| Formula | Symmetry | Case | Theory | Remark | Result |
|---|---|---|---|---|---|
| hafnium tantalum nitride HfTaN₂ | I4₁/amd, #141 | - | SevenNet-0 (machine-learned potential) | - | ΔEf -1.36 eV atom⁻¹ |
| ordered PtSi₀.₇₅Ge₁.₂₅ | P4̄3m, #215 | - | DFT-PBEsol | - | ΔEf -0.39 eV atom⁻¹ |
| GaAl₄N₂P₃ | I4̄m2, #119 | - | rSCAN | doubtful: the gap is so narrow that the bands may be inverted | direction-averaged hole mass mh (harmonic mean) 0.309 mₑ |
| Ni7Al | I4/mmm | - | PET-OMat-S (machine-learned potential) | - | elastic modulus C44 130.2 GPa; Poisson's ratio from the Hill-averaged bulk and shear moduli 0.303; aggregate compressional wave velocity VP 6.183 km/s; aggregate shear-wave velocity VS 3.287 km/s; elastic Debye temperature θD 491.9 K |
| intermetallic Ir₂Ni | P3̄m1, #164 | -2% uniaxial deformation along [112̄0] | DFT-HSE06 | - | softest optical mode frequency at q = 0 (negative if unstable) 92.78 cm⁻¹ |
| ordered Cd₀.₇₅Hg₀.₂₅S₀.₅Te₀.₅ | P3m1, #156 | -1% uniaxial deformation along [0001] | N12 | - | softest optical mode frequency at q = 0 (negative if unstable) 20.48 cm⁻¹ |
| Ga2BP3 | P3m1 | -1.5% biaxial strain in the (0001) plane | DFT-PBEsol | without LO-TO splitting | highest Γ-point phonon frequency 719 cm⁻¹ |
| Mg₂Zn₄S₅Te | P3, #143 | - | DFT-r2SCAN | - | a-axis lattice constant 6.881 angstrom; c-axis length 6.426 angstrom; crystal density 3.769 g/cm^3; mean nearest-neighbour distance 2.384 angstrom; average distance from S to its 4 nearest neighbors 2.383 angstrom |
| ordered In₀.₂₅Ga₀.₅Al₀.₂₅P | P4̄2m, #111 | (001) biaxial strain, ε∥ = +1%, ε⊥ = 0 | DFT-HSE06 | - | calculated Eg (direct) 2.130 eV |
| iridium aluminum boride Ir₆Al₂B | Fm3̄m, #225 | - | DFT-PBEsol | without LO-TO splitting | highest Γ-point phonon frequency 758 cm⁻¹ |
| Ca4Ir2InGaN2 | I4/mmm | - | MACE-MPA-0 (machine-learned potential) | - | cell volume per atom 20.2 Å³/atom |
| PdNiGaAl | P4mm | - | DFT-HSE06 | - | cell volume per atom 13.1 Å³/atom |
| ordered In₀.₇₅Al₀.₂₅As | I4̄2m, #121 | - | DFT-r2SCAN | - | softest optical mode frequency at q = 0 (negative if unstable) 60.80 cm⁻¹; average lattice thermal conductivity at 300 K 16.38 W/m-K; lattice thermal conductivity perpendicular to the c axis at 300 K 16.90 W/m-K; κL along the c axis at 300 K 15.32 W/m-K; average κL at 300 K (isotopically pure) 16.40 W/m-K |
| ordered Mg₀.₅Zn₀.₅Y | P4/mmm, #123 | - | MACE-MPA-0 (machine-learned potential) | - | elastic modulus C44 40.24 GPa; Poisson's ratio from the Hill-averaged bulk and shear moduli 0.269; aggregate compressional wave velocity VP 4.243 km/s; aggregate shear-wave velocity VS 2.385 km/s; elastic Debye temperature θD 269.3 K |
| CsHBrI | Pm | - | DFT-r2SCAN | - | ΔEf -1.14 eV atom⁻¹ |
| ZrTi3Si4 | Cm | - | MACE-MPA-0 (machine-learned potential) | - | cell volume per atom 15.6 Å³/atom |
| ordered MgSn₀.₅Ge₀.₅P₂ | I4̄, #82 | - | DFT-PBEsol | - | calculated Eg (direct) 1.484 eV |
| intermetallic RuCo₅ | Cmmm, #65 | - | r2SCAN+rVV10 | - | cell volume per atom 11.4 Å³/atom |
| Ge₄C | C2/m, #12 | - | DFT-r2SCAN | - | mean bond length between the C site and its 4 nearest neighbours 2.074 angstrom |
| TiV2Ga3 | Cmmm | +2.4% uniaxial strain along [010], other dimensions held | r2SCAN+SOC | - | DOS within ~0.2 eV of EF 0.504 states/eV per atom; strain energy 5.105 meV/atom; stress along the uniaxial loading direction (positive for tension) 4.754 GPa |
| ZrCoNiSi2 | I-4m2 | +2% uniaxial strain along [001], other dimensions held | PET-OMat-S (machine-learned potential) | - | softest optical mode frequency at q = 0 (negative if unstable) 153.6 cm⁻¹ |
| BaCaOS | P6₃mc, #186 | - | SevenNet-l3i5 (machine-learned potential) | - | Voigt–Reuss–Hill shear modulus 16.56 GPa; Hill-averaged Young's modulus 44.37 GPa; elastic modulus C11 67.23 GPa; elastic modulus C12 31.71 GPa; elastic modulus C13 38.64 GPa; elastic modulus C33 63.25 GPa |
| MgPt6Ag | Fm-3m | - | DFT-PBEsol | - | resistivity ρ at 300 K 11.3 micro-ohm cm |
| intermetallic Ru₂Co | P6₃/mmc, #194 | - | optPBE-vdW | - | ΔEf 0.24 eV atom⁻¹ |